Computed values

Q: What does r²SCAN+rVV10 give for Y5NiBi2 (Pnma)?
A: The calculated band gap with spin-orbit coupling is 0.00 eV.